Calculated properties

At the r2SCAN level, O vacancy with added H near the amorphous ZrO₂/amorphous SiO₂ interface (0.3 Å into the a-ZrO₂ from interface 1) (remark: one site in one model; a metastable level in HSE06; the glass itself may hold the carrier; the same calculation in HSE06 missed its lab check) shows a +1/0 CTL referenced to the VBM of amorphous ZrO₂ of 3.75 eV.
At the r2SCAN level, near-interfacial O_i defect in an a-ZrO₂/a-Al₂O₃ stack (on the a-Al₂O₃ side, 5.1 Å from interface 2, bonds: 2 O at charge +2, 3 Al at charge -2) (remark: one site in one model; a metastable level in HSE06; the glass itself may hold the carrier; its depth differs with its charge; the same calculation in HSE06 missed its lab check) shows a +2/+1 CTL referenced to the VBM of amorphous ZrO₂ of 0.44 eV.